Computed values

Formula, Space group, Theory, G-modulus [GPa], Young's modulus (Y) [GPa]
Ca2GaSnN, P21/m, r2SCAN+rVV10, 35, 87
Na₂Hf₃Te₆, "C2/m, No. 12", r2SCAN+rVV10, 22, 55